According to LDA, a one-layer AgGaP2S6 sheet adopting the CuInP2S6 structure (structure relaxed starting from a polar configuration) (remark: the same calculation in r2SCAN+rVV10 missed its lab check; it has no polar well) has a height of the mobile cation above the layer's middle of 0.000 Å.

At the GGA-PBEsol level, a CuInP2S6-type monolayer of AgBiP2Se6 (relaxed from a polar start, dipole pointing up) (remark: the same calculation in r2SCAN+rVV10 missed its lab check) shows a height of the mobile cation above the layer's middle of 0.555 Å.

At the r²SCAN level, a one-layer CuSbP2S6 sheet adopting the CuInP2S6 structure (relaxed from polar initial geometry, dipole pointing upward) (remark: the same calculation in r2SCAN+rVV10 missed its lab check) shows a height of the mobile cation above the layer's middle of 1.393 Å.